DFT results

compound	space group	case	functional	result
AsNbO4	Pmn21, orthorhombic	-1.2% [001] uniaxial strain	HSE06@PBE	calculated direct gap E_g,dir 4.086 eV
Cu2GaAlS4	I-4, tetragonal	+1.5% (001) biaxial strain	GGA-PBE	a-axis length 5.453 Å; cell length c 10.44 Å; density 3.767 g/cc; mean nearest-neighbour (NN) spacing 2.311 Å; shortest S–neighbor distance in the first coordination shell 2.294 Å; out-of-plane strain normal to (001) -1.777 %
B1 LiH	-	-3% [110] uniaxial strain	PBE+D3(BJ)	ΔE vs. the undeformed cell 2.400 meV/atom; uniaxial stress (tension positive) -3.611 GPa
Mg5ZnTe6	P31m, trigonal	-	r²SCAN	E_form -0.97 eV/atom